Computed values

1. ZrO2 (zirconium oxide), (001)-oriented film, around 8 Å in thickness: HSE06@PBE calculated direct band gap 4.995 eV
2. (100) rutile TiO2 surface (P4_2/mnm), 6.9-Å-thick slab: GGA-PBE calculated energy gap 2.02 eV; vs lab value: bulk TiO2 (rutile, P42/mnm): band gap 3.02 eV (indirect)
3. ordered AlP0.4As0.6 (R3m): SevenNet-0 (machine-learned potential) E_f -0.55 eV/atom
4. FeCoB2 (Pmn21): GGA-PBEsol density of states N(E) averaged over approximately EF ± 0.2 eV 0.632 states/eV per atom, DOS spin polarization near EF -68.62 %, maximum atom-resolved spin moment 1.109 μB
5. (10-10) wurtzite HgTe surface (P6_3mc), 12.0-Å-thick slab: GGA-PBE (remark: doubtful: it includes the strain energy of another functional's geometry) surface energy 0.07 J/m^2
6. BeO (P42/mnm), neutral O vacancy, 32-atom cell, O-rich: GGA-PBEsol formation enthalpy 7.43 eV
7. WMoSTe3 (P3m1), neutral S vacancy, 24-atom cell: rev-vdW-DF2 average nearest-neighbor outward relaxation at the defect site -0.036 Å, max. displacement of host atoms 0.037 Å
8. (10-10) 3R-CuInO2 surface, 5.8-Å-thick slab: r²SCAN+D3(BJ) electron work function 5.72 eV